In experiments on unstrained SiC (3C, F-43m), the electronic permittivity is 6.52 (index squared extrapolated to zero photon energy, refractive index extrapolation) and the refractive index is 2.55. At the DFT (PBE) level, 3C-SiC (-1.5% [110] uniaxial strain) shows a lowest zone-center optical phonon frequency (negative if imaginary) of 775.1 cm^-1, an average high-frequency dielectric constant of 6.978 and a n_avg (long-wavelength limit, mean over directions) of 2.642.

According to DFT (PBEsol), Zn2PbBi (No. 6) has a lowest zone-center optical phonon frequency (negative if imaginary) of 52.92 cm^-1.

According to DFT (PBEsol), Hf3TiO8 (I-42m) has a lowest zone-center optical phonon frequency (negative if imaginary) of 68.86 cm^-1, an average high-frequency dielectric constant of 5.468, a n_avg (long-wavelength limit, mean over directions) of 2.338 and a birefringence (ne − no) of -0.133.

According to r2SCAN meta-GGA, B2PN (No. 115) has a lowest zone-center optical phonon frequency (negative if imaginary) of 428.2 cm^-1.